DFT results

| Formula | Case | Method | Remark | Result |
|---|---|---|---|---|
| α-cristobalite SiO₂(101) slab with 4.9 single Si–OH groups per square nanometer of surface | reaction O-H* + SiHCl3 → O-SiCl3* + H2 (first ligand exchange), computational cell spanning 1.63 nm^2 | r2SCAN+rVV10 | - | vacuum-referenced highest occupied level of the unreacted slab -8.31 eV; slab ε_LUMO referenced to the vacuum level (before reaction) -1.60 eV; change in outward electric dipole moment per cell on forming the activated complex from the unreacted surface -0.24 e Å |
| Si(111), with one H on each top Si atom | etch step (*Si)GeCl3 + HCl(g) → *SiH + GeCl4(g) (HCl breaking the last Ge-Si back bond), 1.15 nm² cell | r2SCAN+rVV10 | its k-points omit Γ, so the gap may be too wide | vacuum-aligned HOMO level of the starting slab -5.73 eV; position of the slab's lowest empty level prior to reaction, with the vacuum level set to zero -4.30 eV; E_HOMO − E_vac of the slab (after the step, any gaseous product desorbed) -5.05 eV |